DFT results

formula, symmetry, method, calculated min. direct gap [eV]
Cu2 Sr1 Te2, "I4/mmm, No. 139", DFT-HSE06, 1.249